Calculated properties

r2SCAN gives NaCe₂N₃ in #71 a mean atomic volume of 16 Å3/atom. r2SCAN gives Sr₃OsN₃ in #63 a mean atomic volume of 18 Å3/atom. r2SCAN predicts that SrMg2(PO4)2 in P-3 has a mean atomic volume of 14 Å3/atom. r2SCAN predicts that NiCu₈Zn₃ in #6 has a mean atomic volume of 12 Å3/atom. r2SCAN gives FePd5Ga2 in Pbam a mean atomic volume of 14 Å3/atom. r2SCAN gives Ru2Zn2Ge in P4/mbm a mean atomic volume of 15 Å3/atom. r2SCAN gives Li2ZrS3 in C2/m a mean atomic volume of 18 Å3/atom. r2SCAN gives PdCrTe₃ in #148 a mean atomic volume of 25 Å3/atom.